Computed values

crystal & system & theory & isotropic ¹⁷O hyperfine coupling a [MHz] & axial ¹⁷O hyperfine coupling b (A∥ = a + 2b) [MHz] & quadrupole coupling eQVzz/h of ¹⁷O [MHz] & net spin on the atom (in its Voronoi cell) [electrons] \\
\hline
monoclinic HfO$_{2}$ & Ta–Zr complex (Ta$_\text{Hf}$–Zr$_\text{Hf}$), charge -1, spin 1, about C1 symmetry, nucleus: O with 2 Hf at 2.00 to 2.08 Å and 1 Ta at 2.12 Å, 2.12 Å from the atom with the most spin & PBEsol on HSE06 geometries & 3.31 & -1.47 & -1.63 & 0.077 \\